Computed values

NaCrHfTe4 (space group Cm), spins alternating (110) planes by r2SCAN meta-GGA => crystallographic density Dx 5.771 g/cm³, mean nearest-neighbour (NN) spacing 2.857 angstrom
MnFe2Cd intermetallic (space group #123) by DFT (PBEsol) => crystallographic density Dx 8.453 g/cm³, mean nearest-neighbour (NN) spacing 2.626 angstrom, cell parameter a 3.714 angstrom, c-axis lattice parameter 3.974 angstrom, average Cd-site bond length (12 nearest neighbors) 2.688 angstrom
lanthanum platinum gallium oxide (LaPtGaO6) (space group #149) by r2SCAN meta-GGA => crystallographic density Dx 6.896 g/cm³, mean nearest-neighbour (NN) spacing 2.008 angstrom, cell parameter a 5.180 angstrom, c-axis lattice parameter 5.179 angstrom, average Ga-site bond length (6 nearest neighbors) 1.982 angstrom
In3B3N4P2 (space group #38) by r2SCAN+D3(BJ) => crystallographic density Dx 4.457 g/cm³, mean nearest-neighbour (NN) spacing 1.722 angstrom, cell parameter a 5.277 angstrom, cell parameter along the b axis 2.856 angstrom, c-axis lattice parameter 24.46 angstrom, avg. 1NN shell distance (P site) 2.453 angstrom